compound; space group; method; result
Cr5Rh; P4/mmm, no. 123; r²SCAN; net magnetic moment 0.53 μB per atom
Si3H; R-3m, no. 166; r2SCAN+rVV10 shifted to the HSE06 gap; "calculated onset above band gap 1.77 eV; onset of direct absorption at 10 per μm 3.32 eV; direct absorption at 589 nm 0.0093 per μm; efficiency of an ideal solar cell 0.5 μm thick by direct absorption 1.7 %"
LaSn2S4; Cmcm, no. 63; r2SCAN+rVV10; resistivity times mean free path along worst axis 57.4 ×10⁻¹⁶ Ω m²
TiGe; Cmcm, no. 63; r²SCAN; "states at the Fermi level per eV per atom of its element (Ti 3d) 0.77; states at the Fermi level per eV per atom of its element (Ge 4s) 0.007; states at the Fermi level per eV per atom of its element (Ge 4p) 0.085"
CTGS (calcium tantalum gallium silicate); -; r²SCAN; "field gradient Vzz (Ca) -1.86 ×10²¹ V/m²; field gradient's asymmetry (Ca) 0.52; quadrupole coupling size (Ca) 1.84 MHz; highest NQR line (Ca) 0.383 MHz; field gradient Vzz (Ga) -5.02 ×10²¹ V/m²; field gradient's asymmetry (Ga) 0.12"
Cu6Zn5Ga; Cmmm, no. 65; r²SCAN; "mean Bader charge (Cu) -0.18 e; mean Bader charge (Zn) 0.18 e; mean Bader charge (Ga) 0.14 e"
RbZn2(BO3)Br2; R32; r²SCAN; bulk modulus 35 GPa
AgCoS2; P6_3/mmc, no. 194; r²SCAN; "electrons per atom (filled shells, Ag 4d) 9.8; band centre from the valence band top (filled shells, Ag 4d) -4.16 eV; electrons per atom (filled shells, Co 3d) 7.6; band centre from the valence band top (filled shells, Co 3d) -1.81 eV; electrons per atom (filled shells, S 3p) 4.6; band centre from the valence band top (filled shells, S 3p) -3.83 eV"